First-principles data

Ia-3 In₂O₃ containing 1.9×10²¹ Bi atoms/cm³ in place of 6.25% of the In atoms, uncharged dopants in a regular array, each next to 6 oxygen atoms, r2SCAN lattice as before doping, point symmetry -3 at the dopant, SOC ignored / HSE06 on r²SCAN geometries (remark: not checked against measurements; another form is close in energy, and other methods may prefer it) / computed Bi s gap-level centroid, E − E_VBM 1.22 eV / computed bottom of the Bi s level in the gap, above the valence band edge 1.20 eV / computed Bi s in-gap band maximum above the valence-band maximum 1.29 eV / occupation fraction of the Bi s-derived gap state 100 % / Bi localization of the in-gap Bi-s level 27 %